{"compound": "single Ag adatom at a close-packed step on the Mo(110) surface", "method": "RPBE", "remark": "the same calculation in r2SCAN+rVV10 missed its lab check on metal adatoms", "E_ad at the lower side of the step edge (isolated-atom reference, negative = stable) [eV]": -2.506}
{"compound": "one adsorbed Cu atom at an A-type step (square microfacet) of Cu(111) with an alternating Cu–Sn step edge", "method": "RPBE", "remark": "the same calculation in r2SCAN+rVV10 missed its lab check on metal adatoms; the adatom is metastable, as it's lower once it enters or rearranges the surface; the added element's arrangement is assumed", "E_ad at the lower side of the step edge (isolated-atom reference, negative = stable) [eV]": -2.765}
{"compound": "one adsorbed Ir atom at an A-type step (square microfacet) of Ir(111) with an alternating Ir–Cu step edge", "method": "DFT (PBEsol)", "remark": "the same calculation in r2SCAN+rVV10 missed its lab check on metal adatoms; the added element's arrangement is assumed", "E_ad at the lower side of the step edge (isolated-atom reference, negative = stable) [eV]": -7.576}
{"compound": "single ruthenium adatom at the Ti-substituted A step (square microfacet) of Ru(0001), Ti in every third edge site", "method": "r²SCAN+rVV10", "remark": "this method missed its lab check on metal adatoms; the adatom is metastable, as it's lower once it enters or rearranges the surface; the slab's magnetism may be an artefact; the added element's arrangement is assumed", "E_ad at the lower side of the step edge (isolated-atom reference, negative = stable) [eV]": -6.416}